Task: estimate the HSEsol result for tetragonal Ga$_2$HgHf (P4/mmm, no. 123).
Answer: electronic density of states near the Fermi level (within about 0.2 eV) 0.275 states/eV per atom and ⟨v$_F$⟩ 8.670 10⁵ m/s